{"formula": "cubic AlAs", "sg": "#216", "case": "Al primary knock-on atom (PKA), PKA bonded to 4 As, 144-atom supercell, 0 K, recoil along [1 1 0.17], 28° from the direction to a bonded neighbor, impact parameter 0.5 Å relative to the Al atom 4.0 Å ahead", "xc": "r2SCAN molecular dynamics", "remark": "not checked against measurements; from the kinematics of one head-on collision with a free atom", "minimum incident Xe ion energy to transfer the threshold displacement energy (any surviving defect) [eV]": 29.0, "threshold electron energy for any lasting knock-on damage [keV]": 173}
{"formula": "InGaZnO4", "case": "recoiling O atom, layered, Ga/Zn-ordered structure, axes b < a < c, bonded to 2 Ga and 2 Zn, 182-atom cell at 0 K, kicked along [0.73 1 0.09], 38° from pointing at a bonded neighbour, on a line that passes 0.5 Å from the O atom 3.2 Å ahead", "xc": "r2SCAN molecular dynamics", "remark": "this method missed its lab check in oxides; may be off, as a trajectory didn't conserve energy well; may depend on the k-points and the cell's size; from the kinematics of one head-on collision with a free atom", "minimum incident Xe ion energy to transfer the threshold displacement energy (any surviving defect) [eV]": 38.7, "threshold electron energy for any lasting knock-on damage [keV]": 99.7}